DFT results

| Formula | System | Method | Remark | Result |
|---|---|---|---|---|
| bulk diffusion of H in fcc Ir | - | DFT (PBEsol) | the same calculation in r2SCAN missed its lab check | diffusion barrier of interstitial H 0.43 eV |
| H diffusion along the coincidence interface of Cu(111) with two sheets of graphene | matched at 12:13 surface cells, rotated by 16.1°, graphene strained by -1.5% and -1.5% | r2SCAN+rVV10 | the same calculation in r2SCAN missed its lab check; an idealized interface | interstitial H migration energy along [1̄01] 0.19 eV; interstitial H migration energy along [12̄1] 0.19 eV |